DFT results

crystal & symmetry & case & method & remark & result \\
\hline
boron-assisted abstraction MoOCl$_4$* + B* → MoOCl$_3$* + BCl* on Mo(110) precovered with 23.2 B per nm² & - & A = 1.12 nm² & optB88-vdW//rev-vdW-DF2 & the same calculation in rev-vdW-DF2 missed its lab check on clean surfaces' barriers; the barrier may be too high, as the path starts above the reactants' lowest state; DFT didn't follow the whole path & reverse activation energy relative to the separately adsorbed products 2.53 eV \\
otherwise H-terminated Si(110) & - & band of the bend of SiH bonded to two Cl and Si (the lower in wavenumber of 2 such; one mode per cell) at the reacting site after the step SiHCl3(g) → SiHCl2* + Cl* (at two bonded surface atoms (bare Si and bare Si)), simulation cell of 1.3 nm² & PBEsol & not checked against measurements; the product may have lower forms; rough, from few k-points & IR intensity per cell summed over both in-plane directions 80 km/mol \\
interstitial H in a stack of amorphous Al2O3 between Mo(110) electrodes with 6.2 more O per nm² & - & 1.1 Å from the electrode's outer plane at interface 1, 8.9×10¹³ per cm² & HSE06 & one site in one model; not checked against measurements & E$_{form}$ (E$_F$ = electrode Fermi level, μ referenced to molecular H$_2$) -0.63 eV \\
amorphous Si$_3$N$_4$, surface groups: 4.3 NH$_2$/nm² + 4.3 NH/nm² & - & reaction Mo(PhEt)2 → Mo(PhEt)* + PhEt (Mo(PhEt)2 = bis(ethylbenzene)molybdenum) at a full inhibitor layer of butanal (bound by butanal → C4H8O*; 0.9 per nm²), surface cell area 1.16 nm², p = 10 Pa & transition-state theory on rev-vdW-DF2//r²SCAN+rVV10 & not checked against measurements; crowded by its periodic images; from a constrained structure, not a true saddle; its edge-sharing tetrahedra may be unusually reactive; one patch of a glass that a learned potential made; the separated products may be too high; the slab has a lower form; with estimated vibrations & log10 of the net rate per site in s⁻¹ at 150 °C, for this reaction in the absence of competing ones -13.8; log10 of the net rate per site in s⁻¹ at 250 °C, for this reaction in the absence of competing ones -10.6; log10 of the net rate per site in s⁻¹ at 350 °C, for this reaction in the absence of competing ones -8.9 \\
a-Al$_2$O$_3$ slab with 7.2 surface OH per nm² & - & reaction [C6H5S]* + MoO2Cl2 → Cl* + [C6H5S]MoO2Cl at a full inhibitor layer of benzenethiol (bound by PhSH + OH* → C6H5S* + H2O; 2.7 per nm²), less one molecule per cell,, surface cell area 1.11 nm², p = 10 Pa & transition-state theory on rev-vdW-DF2//r²SCAN+rVV10 & not checked against measurements; from a constrained structure, not a true saddle; one patch of a glass that a learned potential made; the slab has a lower form; the true top may be higher; with estimated vibrations & Arrhenius activation energy for reaction from the adsorbed state (400 °C) 0.68 eV; log10 of the first-order rate constant for reaction of the adsorbed species, in s⁻¹, at 400 °C 8.2; log10(k_−1/s⁻¹) for the reverse step at 400 °C 10.0; log10 of the reaction probability at 400 °C -1.4 \\
bare Ru(0001) slab & - & reaction C4H10O3P* + H2 → BuPO3H2 + H* at a full inhibitor layer of butylphosphonic acid (bound by BuPO3H2 → PC4H10O3* + ½ H2; 5.7 per nm²), supercell area of 1.57 nm² & optB88-vdW//r²SCAN+rVV10 & r2SCAN+rVV10 missed its lab check on layers' densities and losses; other bonds change too & ΔE$_r$ for non-interacting reactants going to non-interacting products 1.45 eV; product desorption energy 0.83 eV \\
CH$_3$C(C)CH* fragmentation step giving CH$_3$CC* + CH* on a NiAl(110) slab with an Al/Ni mixed termination & - & - & rev-vdW-DF2 & - & breaking C–C bond length in the transition state 2.27 angstrom; magnitude of the imaginary vibrational wavenumber at the saddle point, slab kept rigid 226 cm^-1; q$_{Bader}$(ads) at the TS -2.48 e; ΔZPE‡ (forward) -0.10 eV \\
bare Ir(111) & - & C atom (in CO; bonded to O, and to 3 Ir of the surface) of the adsorbed product of the step CoCp(CO)2 → Co(C5H5)(CO)* + CO*, coverage 0.98 per nm² & RPBE ΔSCF on r²SCAN+rVV10 geometries & not checked against measurements; the product may have lower forms & ΔBE(C 1s) vs. C bonded to O and Co in CpCo(CO)2(g), adsorbate-free work function added -1.76 eV \\
elementary step CCHCHCHC* + * → CCHCHCC* + H* on Rh(211) & - & - & rev-vdW-DF2 & this method missed its lab check & intrinsic activation energy of the surface step, from the adsorbed reactant 1.03 eV \\
second transition state in the aqueous oxidation of the Si-Si bond of SiH(OH)-SiH2 in the ring SiH(OH)(SiH2)4 (a cluster model of amorphous silicon) by H2O2 & - & 3 further explicit waters, etchant at 1 mol/L, multistep oxidation; at this point: Si-O forms, Si-Si breaks, O-O breaks and H transfer & B3LYP-D4/C-PCM & - & interatomic distance r(Si-Si) for the bond to the departing group 2.473 angstrom; magnitude of the imaginary vibrational frequency 446 cm^-1 \\
CH$_2$N(a) → CH$_2$(a) + N(a) on the (110) face of CsCl-prototype RuSi terminated by both Ru and Si & - & - & r²SCAN+rVV10//rev-vdW-DF2 & the same calculation in rev-vdW-DF2 missed its lab check & intrinsic activation energy of the surface step, from the adsorbed reactant 2.23 eV \\
low-density a-InGaZnO$_4$ (ρ = 5.24 g/cm³) & - & O atom (bonded to 1 Ga and 2 Zn; to 1 Ga and 3 Zn without the defect; 3.20 Å from the defect) at an O vacancy (charge +2; the missing O was bonded to 2 Ga and 1 Zn; nearest metals Ga at 2.2 Å, Zn at 2.3 Å, Ga at 2.6 Å, Zn at 3.0 Å and Ga at 3.3 Å) & r²SCAN & such values missed their lab check; a learned potential made the glass; the structure isn't a minimum in HSE06; includes a lasting rearrangement of the glass & ¹⁷O quadrupole coupling C_Q (eQV_zz/h) 4.21 MHz; quadrupole asymmetry parameter η 0.79 \\
amorphous SiO$_2$ surface with OH at an areal density of 4.1 nm⁻² & - & C atom (in a molecule with no bond to the surface; bonded to N and 2 C; C-N 1.37 Å, C-C 1.40 to 1.41 Å) of intact adsorbed benzotriazole, at a coverage of 0.69/nm² & r²SCAN ΔSCF on r²SCAN+rVV10 geometries & its lab check passed, but had no case like this; one small patch, and a learned potential made the glass; the surface is metastable, as it has a lower form & C 1s BE (vs. E$_{vac}$ of the adsorbate-free surface, one-point calibration to experiment) 291.14 eV \\
vapor-phase ligand metathesis of ZrF$_4$ with Al(CH$_3$)$_2$Cl giving ZrClF$_3$ and Al(CH$_3$)$_2$F & - & - & collision-limit rate theory on PBE0-D3(BJ)//ωB97X-D3(BJ) & not checked against measurements; no saddle was found, and the real rate may be far lower; the pair may be trapped as a complex & log10 rate constant (upper bound, cm3 molecule-1 s-1, 100 °C, high-P limit) -9.6; log10 rate constant (upper bound, cm3 molecule-1 s-1, 200 °C, high-P limit) -9.6; log10 rate constant (upper bound, cm3 molecule-1 s-1, 300 °C, high-P limit) -9.5; log10 rate constant (upper bound, cm3 molecule-1 s-1, 400 °C, high-P limit) -9.5 \\
dissociative electron capture by gaseous CClI to give CCl + I⁻ & - & - & PBE0-D3(BJ)//ωB97X-D3(BJ) & not checked against measurements & thermochemical threshold at 0 K -0.96 eV \\
the reaction Ti(C6H6)* → Ti(cyclo[CCHCHCHCHCH])* + H* on Si-terminated C54-TiSi2(111) & - & - & rev-vdW-DF2 & this method missed its lab check; the barrier may be too low, as DFT didn't follow the whole path & intrinsic activation energy of the surface step, from the adsorbed reactant 1.84 eV \\
interstitial S atom inside a free-standing 2H-WS$_2$ monolayer at +2% biaxial strain & - & - & rev-vdW-DF2 & the same atoms are lower as another defect; not checked against measurements & ΔH$_f$ for q = 0 with α-S as the reservoir 5.41 eV; E$_f$ (q = 0, W-rich) 6.63 eV; E$_f$ (q = 0, S-rich) 5.41 eV \\
Ru monomer on Re(0001) & - & - & PBEsol & the same calculation in r2SCAN+rVV10 missed its lab check on barriers & ΔE$_{hop}$, easy direction 0.562 eV \\
O interstitial in amorphous Ga$_2$O$_3$ & - & at the position where it settles into a peroxide moiety at charge 0, one O bridging Ga atoms at 1.93 and 1.96 Å, the other bridging Ga atoms at 2.03 and 2.12 Å & DD-PBE0 & a learned potential made the glass; not checked against measurements, and a related check on crystals missed; a single hole may be bound too weakly; one site in one model; a lower form of another sort isn't counted & correlation energy U including structural relaxation -1.12 eV \\
rearranged bare monoclinic HfO$_2$(001) after adsorption of 11.4 HF/nm² & - & cell area 1.05 nm² & r²SCAN+rVV10 & a rebuilt layer, which a real surface needn't reach; from a provisional projection & mean ICOHP in the starting surface of the hafnium–oxygen back bonds that remain intact, surface Hf subsequently bonded to 2 added F -4.99 eV; average Hf-O back-bond ICOHP after surface modification (unbroken bonds, surface Hf with 2 added F) -4.07 eV \\
cubic titanium nitride (TiN) & Fm$\bar{3}$m, cubic & Ar bound to the Ti vacancy, 6 N and 12 Ti around Ar, counting the energy to form the vacancy, Ar dissolved from its own gas, removed Ti placed in a pure Ti reservoir & r²SCAN & not checked against measurements & solution energy E$_{sol}$ excluding zero-point energy 11.24 eV; ZPE-corrected solution energy 11.31 eV \\
P21/c monoclinic phase of Hf$_{0.5}$Zr$_{0.5}$O$_2$ with Ge dopants occupying 25% of cation sites & - & zero pressure, one Hf$_{12}$Zr$_{12}$Ge$_8$O$_{64}$ SQS & PBEsol & not checked against measurements; the monoclinic phase is strongly distorted & mean high-frequency relative permittivity 5.06 \\
chlorine-covered silicon (001) 2×1 surface & - & reaction P(SiH3)3(g) + Cl* → P(SiH3)2* + SiH3Cl(g) (exchange with a surface group; the two bonds swap partners) at a surface Ge atom next to Ge, surface supercell of 2.36 nm² & transition-state theory on ωB97M-V//r²SCAN+rVV10 with a CCSD(T) cluster correction & not checked against measurements & log10 of the reaction rate per free site in s⁻¹ from the gas at 1 Torr and 400 °C -5.9; log10 of the reaction rate per free site in s⁻¹ from the gas at 1 Torr and 600 °C -4.8; log10 of the reaction rate per free site in s⁻¹ from the gas at 1 Torr and 800 °C -4.1; log10 of the reaction rate per free site in s⁻¹ from the gas at 1 Torr and 1000 °C -3.6; log10(k/s⁻¹) from the adsorbed state at 400 °C 2.8; log10(k/s⁻¹) from the adsorbed state at 600 °C 4.3 \\
clean Cu$_2$O(111) surface & - & ordered monolayer of the amine C8H19N (R-NH2 → RNH2*, R = octyl) & BEEF-vdW on rev-vdW-DF2 geometries & not checked against measurements; a non-stoichiometric surface may be more stable; a small difference, which magnifies errors; at one density or more, not every molecule is bonded to the surface; at one density or more, includes a rearrangement of the surface & energy change per molecule added on taking the packing density from 3.23 to 4.84 per nm² (negative if energy is released) -0.6 eV \\
cubic gallium arsenide (GaAs) & F$\bar{4}$3m, cubic & As replacing Ga at the coherent twin interface with (111) twin plane, rotation twin boundary, defect charge 0, with respect to the same defect in the bulk & PBEsol on rescaled r²SCAN geometries (VASP) & not checked against measurements & relative defect energy ΔE at a hexagonal (h) site 1.2 Å from the fault mid-plane towards the anion-polar face -0.057 eV; relative energy of the site with local cubic stacking 2.0 Å from the fault midplane on the cation-face side -0.121 eV \\
3C-SiC & - & substitutional potassium on the silicon site (K$_\text{Si}$), +1 charge state with 2 unpaired e⁻, excluding scattering by free carriers & r²SCAN + T-matrix and Boltzmann transport & this method missed its lab check on dopants that give free carriers; the defect's scattering is probably a little low; leaves out scattering by the defect's spin or reorientation; may not be converged in the phonon mesh; rough, as it's largely extrapolated to long waves & lattice thermal conductivity at 300 K for a defect concentration of 1 × 10²¹ cm⁻³ 72.8 W m⁻¹ K⁻¹ \\
In$_2$O$_3$ in the amorphous state & - & reaction In-O + H2O → In-OH + H-O of one molecule with one In-O bond, single 2.02 Å bond picked for low TS energy, attacked In 6-fold coordinated by O, leaving O 3-fold coordinated by In with its other bonds at 98° and 138° to this one & r²SCAN+rVV10 & this method missed its lab check on reaction energies; a learned potential made the glass; other bonds change too; the search is unsure in glasses with a metal; the attacked bond doesn't fully break & ΔG$_{rxn}$ (25 °C, each gas at 1 bar) -0.15 eV; ΔG$_{rxn}$ (400 °C, each gas at 1 bar) 0.54 eV; ΔG$_{rxn}$ (900 °C, each gas at 1 bar) 1.42 eV \\
a-In-Zn-O (cation ratio In:Zn = 1:2) & - & In atom (neighbours O at 2.05, 2.07, 2.15 and 2.18 Å; nearest metal In at 3.14 Å; 5.0 Å from the defect) at an O vacancy holding one H (charge 0; as H on metal; the missing O was bonded to 1 In and 2 Zn; nearest metals Zn at 1.8 Å, Zn at 2.0 Å, In at 2.1 Å, In at 3.2 Å and Zn at 3.3 Å) & HSE06 on r²SCAN geometries & a learned potential made the glass; it may ionize in a larger cell; this form is never the stable one in HSE06 & s-orbital spin population in the atom's PAW sphere 0.054 electrons; p contribution to the atom's net spin in its projector augmented-wave (PAW) sphere 0.040 electrons; l = 2 spin population in the atom's PAW augmentation sphere 0.016 electrons \\
gas-phase dissociation BMe(OH2) → BMe + H2O & - & - & PBE0-D3(BJ)//ωB97X-D3(BJ) & not checked against measurements & bond dissociation energy D_0 0.22 eV \\
wet-etch reaction in which liquid water breaks the Ge-Ge bond of germanium modeled as a GeH$_2$(OH)-GeH$_3$ cluster & - & neat H₂O, direct path not via an adduct, 3 added explicit H₂O & ωB97M-V/SMD//B3LYP-D4 & this method missed its lab check; ωB97M-V's barriers for Ge and SiGe are far above those from measured etch rates & maximum Gibbs energy rise from the reactants or any minimum to a later transition state at 25 °C 146.6 kJ mol⁻¹; log10 k (Eyring, per bond, k in s⁻¹, 25 °C, pure water) -12.9 \\
the gas-phase dissociative electron attachment e⁻ + In(O)H → InO⁻ + H & - & - & ωB97M-V//ωB97X-D3(BJ) & not checked against measurements & thermochemical threshold at 0 K 0.27 eV \\
the transition state of the gas-phase silylation SnCl2 + Si2H6 → Sn(SiH3)Cl + SiH3Cl & - & singlet path & ωB97X-D3(BJ) & - & magnitude of the imaginary vibrational frequency 245 cm^-1; r(Sn–Si) for the extra bond linking the two reactants 3.09 angstrom; Mayer bond order of the extra tin–silicon bond connecting the two reactant fragments 0.24; Hirshfeld partial charge summed over the first reactant's atoms 0.00 e \\